r2SCAN+rVV10 run on Mn4Cr6Si2Te15 (space group P31m) finished: magnetic moment = 0.81 Bohr magnetons per atom
r²SCAN run on CsInO2 (space group I-42d) finished: formation energy = -1.68 eV per atom